According to B3LYP-D4/C-PCM with 12 explicit outer waters, aqueous [Co(C2H6O2)(H2O)4]²⁺ (octahedral, quartet, ligand bound by 2 alcohol OH, protonated at coordinated alcohol O ×2; ligand, in any protonation state: ethylene glycol) (remark: a structure keeps a stray imaginary mode) has a mean bond length from Co to the ligand's alcohol OH of 2.155 Å, a mean bond length from Co to water of 2.131 Å, a number of hydrogen bonds donated to the outer waters of 10 and a number of hydrogen bonds accepted from the outer waters of 5.